compound, space group, functional, remark, energy of mixing from LiFeSSe and LiFeSTe in the P3m1 structure [meV/atom]
Li4Fe4S4Te3Se, P3m1, PBEsol, doubtful: it includes the strain energy of another functional's geometry, -2.509